Crystal	Space group	Theory	Remark	ΔE_f [eV atom⁻¹]
ordered In₀.₅Ga₀.₅Bi	P3m1	DFT (LDA)	-	0.03
MoZr₂HfN₄	I4/mmm	PET-OMat-S (machine-learned potential)	-	-1.42
Be₃Hg₂MgS₆	Cm	DFT-r2SCAN	-	-0.91
InCuHf	P6₃/mmc	WC	doubtful: it includes the strain energy of another functional's geometry	-0.18
ScCuS2	P-421m	GAM	-	-0.91
AlTaTiC	P6₃mc	PET-OMat-S (machine-learned potential)	-	-0.68
InTi₂ZrC	P4/mmm	PET-OMat-S (machine-learned potential)	-	-0.56
AgZrMg	P4/nmm	DFT-PBEsol	-	-0.16
SnNiPdTi	F4̄3m	DFT-HSE06	doubtful: it includes the strain energy of another functional's geometry	-0.60
AgGeNO	Pmc2₁	DFT-r2SCAN	doubtful: two programs disagree under PBEsol	-0.52
Al₂CuAsTe₂	I4̄m2	MS2	doubtful: it includes the strain energy of another functional's geometry	-0.42
InZnAu₂Mg	P3m1	PET-MAD-S 1.6 (machine-learned potential)	-	-0.37